{"compound": "Al(CH3)F2 surface species on a RuAl(100) slab with aluminum termination", "method": "optB88-vdW//rev-vdW-DF2", "remark": "the same calculation in rev-vdW-DF2 missed its lab check", "adsorption energy, with more negative values meaning stronger binding [eV]": -2.49, "formation energy (reference phases: Al(s), CH4(g), HF(g), H2(g)) [eV]": -4.83}
{"compound": "ordered Hf0.5Zr0.5O2", "space_group": "Pc", "system": "La substituting for Zr (La_Zr), polar orthorhombic phase, Hf and Zr in alternate (001) planes, charge 0, spin 1/2, about C1 symmetry, nucleus: Hf with 7 O at 2.01 to 2.34 Å, 2.08 Å from the atom with the most spin", "method": "r2SCAN on HSE06 geometries", "remark": "a lower, rearranged state exists; the isotropic part lacks core polarization", "isotropic component of the ¹⁷⁷Hf hyperfine tensor [MHz]": -20.9, "¹⁷⁷Hf dipolar HFC A_dip (A∥ = A_iso + 2A_dip) [MHz]": -0.88}
{"compound": "bare (0001)-oriented ruthenium surface", "system": "intact adsorbed SiMe3Cl, coverage 0.99 per nm²", "method": "r2SCAN on r2SCAN+rVV10 geometries", "remark": "at best metastable, as a reacted form is lower", "work function of the adsorbate-covered surface [eV]": 3.78}
{"compound": "*TiCl4 + *SiCl3 → *TiCl3 + *SiCl4 on Si-terminated C54-type TiSi2(111)", "method": "optB88-vdW//rev-vdW-DF2", "remark": "this method puts whole depositions too far uphill", "reaction energy E_rxn, non-interacting separate adsorbates [eV]": 0.55}
{"compound": "Si(CH3)3(OC(CH3)(CHC(CH3)(O))) adsorbed on Co(0001)", "method": "rev-vdW-DF2", "change in zero-point vibrational energy (ZPVE) upon adsorption [eV]": -0.03, "total net Bader charge summed over the adsorbate atoms [e]": -0.77, "work function change upon adsorption at one adsorbate per 1.33 nm² [eV]": -1.21, "highest-frequency harmonic mode of the adsorbate [cm-1]": 3032}
{"compound": "baddeleyite-type HfO2", "system": "vacancy–In defect pair (v_O–In_Hf), charge 0, spin 1/2, on the O site with 3 Hf at a mean 2.08 Å, about C1 symmetry, nucleus: O with 4 Hf at 2.13 to 2.32 Å, 4.11 Å from the atom with the most spin", "method": "DFT-HSE06", "remark": "this charge is never the stable one", "isotropic hyperfine parameter a for ¹⁷O [MHz]": -14.6, "A_dip(¹⁷O) (A∥ = A_iso + 2A_dip) [MHz]": -3.96, "CQ(¹⁷O) [MHz]": -0.87, "EFG asymmetry parameter η": 0.64, "site spin magnetisation (Voronoi-cell integration) [electrons]": 0.057, "Ns↑ − Ns↓ in the atom's PAW sphere [electrons]": 0.002}
{"compound": "near-surface outward diffusion of atomic F in the Si-terminated Mo3Si(110) slab", "system": "1.5 F atoms/nm², from its most stable site 2.15 to 4.3 Å deep to that up to 2.15 Å deep", "method": "BEEF-vdW + harmonic transition-state theory on rescaled rev-vdW-DF2 geometries and vibrations", "remark": "not checked against measurements", "base-10 logarithm of the rate constant in s⁻¹ at 200 °C": 7.9, "base-10 logarithm of the rate constant in s⁻¹ at 300 °C": 8.8, "base-10 logarithm of the rate constant in s⁻¹ at 400 °C": 9.4}
{"compound": "vapor-phase reaction between the acetylacetonato complex Ir(acac) and H2O yielding IrH(acac)(OH)", "system": "acac: acetylacetonate", "method": "CCSD(T)//ωB97X-D3(BJ)", "remark": "the same calculation in ωB97M-V missed its lab check on transition metals' reaction enthalpies", "enthalpy of reaction at 298 K [kJ/mol]": -176.2}